compound, symmetry, functional, alloy formation enthalpy from the Cmcm parent compounds YGe₂ and YPb₂ [meV/atom]
YPbGe, Pm, HSE06, 74.99